Simulation summary

crystal, space group, system, theory, strong-absorption onset (α = 10 μm⁻¹) [eV], reflectivity at 589 nm [%], n(589 nm), extinction coefficient at 589 nm, n(193 nm), extinction coefficient at 193 nm, measured
SbF3, Ama2, -, HLE17, 5.681, 5.790, 1.634, 0.000, 1.898, 1.274, "refractive index = 1.62 (at 589 nm, middle principal value)"
SeO2, Pmc21, -0.75% biaxial strain in the (100) plane, PBE0, 6.310, 10.72, 1.974, 0.000, 3.159, 0.337, unstrained SeO2 (P42/mbc): refractive index = 1.76 (at 589 nm)
KAlSe2, I4/mcm, -1.2% biaxial strain in the (001) plane, r2SCAN, 4.335, 15.70, 2.312, 0.000, 2.706, 1.986, -
Ge2TeS3, C2, -0.5% uniaxial strain along [010], HSEsol, 3.079, 21.28, 2.712, 0.000, 2.036, 1.876, -